With DFT-r2SCAN, we obtain for Ba2Sr(BO3)2 (C2/m) (at 300 K) a phonon thermal conductivity (κph) of 1.9 W/m-K, a lattice contribution to thermal conductivity in the isotopically pure limit of 1.9 W/m-K, a lattice thermal conductivity κL for 100 nm grains of 1.5 W/m-K, a lattice thermal diffusivity of 0.95 mm²/s, a heat capacity at constant volume (Cv) of 2.00 MJ/(m³ K) and a heat-capacity-weighted mean anharmonic linewidth relative to frequency (%) of 4.5.
Calculations on Al2IrO6 (P42/mnm) with DFT-r2SCAN yield a lattice vibrational free energy at 50 K of 85 meV atom⁻¹, a lattice vibrational free energy at 100 K of 85 meV atom⁻¹, a lattice vibrational free energy at 200 K of 80 meV atom⁻¹, a lattice vibrational free energy at 298 K of 70 meV atom⁻¹, a lattice vibrational free energy at 600 K of 7 meV atom⁻¹ and a lattice vibrational free energy at 1000 K of -130 meV atom⁻¹.
With r2SCAN+U, we obtain for Li4FeSbO6 (C2) (at 300 K) a phonon frequency at which cumulative κ_lat reaches 50% of the total of 66 cm-1 and a phonon frequency at which cumulative κ_lat reaches 90% of the total of 211 cm-1.
Calculations on holes in the valence band of rhombohedral silver bismuth selenide with r2SCAN with spin–orbit coupling (remark: The undoped crystal's own electrons and holes change the coefficient by 10 μV/K or more up to 10¹⁸ per cm³ at 300 K, up to 10¹⁹ at 600 K and up to 10²⁰ at 900 K, and the second set's often at heavier doping and lower temperature too. Those values hang on the gap, and on giving electrons and holes the same relaxation time. r2SCAN usually makes a gap too narrow. HSE06 gives these bands a gap of 0.38 eV) yield a Seebeck coefficient at 600 K and a carrier concentration of 1e+18 cm⁻³ of 143 uV/K, a Seebeck coefficient at 600 K and a carrier concentration of 1e+19 cm⁻³ of 302 uV/K, a Seebeck coefficient at 600 K and a carrier concentration of 1e+20 cm⁻³ of 285 uV/K and a Seebeck coefficient at 600 K and a carrier concentration of 1e+21 cm⁻³ of 117 uV/K.
Calculations on Mn3Cr2Si3O12 (Ia-3d) with r2SCAN+U yield a local magnetic moment on Mn of 4.39 Bohr magnetons, a local magnetic moment on Cr of 2.45 Bohr magnetons and a local magnetic moment on O of 0.04 Bohr magnetons.
Calculations on BaY2PtO5 (P4/mbm) (at 300 K) with DFT-r2SCAN yield a size of cubic forces relative to harmonic forces in per cent for classical thermal motion of 15, a percentage contribution of four-phonon processes to the scattering of heat-carrying phonons of 10 and a percentage contribution of tunneling to thermal conductivity of 16.
With HSE06 with spin–orbit coupling, we obtain for electrons in Ca4GeS5 (I4) a (S²σ/τ)_max at room temperature of 11 ×10¹⁰ W/(m K² s), a (S²σ/τ)_max at T = 600 K of 45 ×10¹⁰ W/(m K² s) and a (S²σ/τ)_max at T = 900 K of 79 ×10¹⁰ W/(m K² s).
With HSE06 with spin–orbit coupling, we obtain for holes in the valence band of Ag3 F7 Si1 (Cm) (remark: The holes are so heavy that they may hop rather than move in bands, which the calculation assumes) a Seebeck coefficient at room temperature and a carrier concentration of 1e+18 cm⁻³ of 729 uV/K, a Seebeck coefficient at room temperature and a carrier concentration of 1e+19 cm⁻³ of 531 uV/K, a Seebeck coefficient at room temperature and a carrier concentration of 1e+20 cm⁻³ of 334 uV/K and a Seebeck coefficient at room temperature and a carrier concentration of 1e+21 cm⁻³ of 152 uV/K.